Simulation summary

compound, space group, case, method, remark, result
ScLuCsCAs, "P4mm, no. 99", 1/1 superlattice, PET-OMAD-S (machine-learned potential), -, formation energy from the elements -0.38 eV atom⁻¹
WSTe, -, "2D sheet, 180°-twisted bilayer, S-on-W stacking", optB86b-vdW, doubtful, VBM depth below vacuum 3.30 eV
VSiC₂, "P6₃mc, no. 186", -, LDA, -, theoretical band gap 0.00 eV
Au₆Rb₂P₂IBr, "P3m1, no. 156", 1/1 superlattice, AM05, -, atomic volume 30.4 Å³ per atom